Calculated properties

Task: estimate the r2SCAN+rVV10 result for Cmce CoGe2(110) on P-4m2 InGaP2(100) [zincblende (110)].
Answer: interface dipole Δ -0.20 eV